Simulation summary

compound & case & functional & remark & Ru–N distance of the forming or breaking bond in the activated complex [Å] & Ru–C distance of the forming or breaking bond in the activated complex [Å] \\
\hline
clean ruthenium (0001) surface & reaction [C6H17N2Si]* + RuCpEt(CO)2 → [C6H17N2Si]Ru(C5H5)Et(CO)* + CO (RuCpEt(CO)2 = dicarbonyl(cyclopentadienyl)(ethyl)ruthenium) at a full inhibitor layer of bis(dimethylamino)dimethylsilane (bound by SiMe2(NMe2)2 → SiC6H17N2* + ½ H2; 1.9 per nm²), A = 1.57 nm² per cell & r2SCAN+rVV10 & an unconfirmed saddle & 2.83 & 2.61 \\